Simulation summary

[r2SCAN shifted to the HSE06 gap] kurgantaite SrCaB5O9Cl·H2O: photon energy at which the direct absorption coefficient reaches 1 μm⁻¹ = 7.72 eV, theoretical blueshift of the absorption onset from the bandgap = 0.58 eV, photon energy at which the direct absorption coefficient reaches 10 μm⁻¹ = 8.37 eV, direct absorption coefficient at 589 nm = 0.00 per μm, limiting efficiency of a 0.5-micrometre-thick solar cell based on the direct absorption spectrum = 0.0 %
[DFT-r2SCAN] MnFeCuGe2 (space group Pmma): magnetization M = 0.96 μB per atom
[r2SCAN+rVV10 shifted to the HSE06 gap] VSbS4 (space group C2/m): refractive index along the c axis at 589 nm = 3.84, n(589 nm) at 31° from the b axis = 3.16, refractive index at 589 nm for light polarized at 40° to a = 2.92
[r2SCAN+rVV10] ZnCaSrAs2 (space group Cmc21): electron effective mass along a = 0.15 m_0, me*[001] = 0.68 m_0, electron mass parallel to the b-axis = 1.1 m_0
[DFT-r2SCAN] NiPd4Cu3 (space group P4/mmm): volume scaling exponent of the magnetic moment = 0.67, bulk modulus = 172 GPa
[DFT-r2SCAN] MoTa7 (space group C2/m): intensity reflection coefficient at 450 nm = 47 %, intensity reflection coefficient at 550 nm = 45 %, intensity reflection coefficient at 633 nm = 48 %, intensity reflection coefficient at 650 nm = 50 %
[DFT-r2SCAN] Li3SbO4 (space group P2/c): 44 component of the elastic stiffness tensor in Voigt notation = 70.0 GPa, 55 component of the elastic stiffness tensor in Voigt notation = 56.3 GPa, 66 component of the elastic stiffness tensor in Voigt notation = 68.4 GPa, 15 component of the elastic stiffness tensor in Voigt notation = 25.1 GPa, 25 component of the elastic stiffness tensor in Voigt notation = -25.4 GPa, 35 component of the elastic stiffness tensor in Voigt notation = -12.0 GPa
[r2SCAN+rVV10] Cs2MnAlS4 (space group Fddd): electron DOS mass mde = 5.9 m_0, effective DOS Nc (T = 300 K) = 3.6e+20 cm⁻³, separation between the lowest conduction band and the next one of the same spin = 0.00 eV, hole eff. mass = 8.1 m_0, DOS effective mass m*_DOS (holes) = 8.7 m_0, VB effective density of states at 300 K = 6.5e+20 cm⁻³
[r2SCAN+rVV10] TcAgTlBr6 (space group P312): hole effective mass in the ab plane = 1.4 m_0, mh* along c = 1.3 m_0
[r2SCAN+U] U3O7F (space group Amm2): U spin moment magnitude (with SOC) = 0.81 μ_B
[DFT-r2SCAN] AuMnTlS2 (space group Cmme): me*[001] = 0.28 m_0, electron mass parallel to the b-axis = 0.35 m_0, electron effective mass along a = 0.43 m_0
[r2SCAN+rVV10] Sn3Se2S (space group Immm) (remark: metallic, and in good metals electrons carry most of the heat): bulk/shear modulus ratio = 1.78, speed of sound (longitudinal) = 4.15 km s⁻¹, vt = 2.35 km s⁻¹, average acoustic velocity = 2.61 km s⁻¹, TD = 263 K, minimum lattice thermal conductivity = 0.56 W/m-K